Simulation summary

RPBE gives Zr diffusion along the Σ13 (320)[001] symmetric tilt grain boundary in fcc Cu (remark: the same calculation in r2SCAN missed its lab check; may depend on the cell's width) a change in diffusion activation energy from bulk to boundary (direction of lowest activation energy) of -0.06 eV and a minimum Qgb plus segregation energy, relative to lattice diffusion of -1.10 eV.